First-principles data

RPBE//rev-vdW-DF2 predicts that the reaction MoH2(EtCp)2(g) + 28/3 O3(g) → Mo(s) + 14 CO2(g) + 10 H2(g) (remark: this method missed its lab check, putting depositions too far uphill) has a ZPE-uncorrected reaction energy (electronic energies only) of -67.79 eV, a reaction free energy ΔG(T = 200 °C, pi = 1 bar for each gas) of -77.30 eV, a reaction free energy ΔG(T = 300 °C, pi = 1 bar for each gas) of -79.01 eV and a reaction free energy ΔG(T = 400 °C, pi = 1 bar for each gas) of -80.74 eV.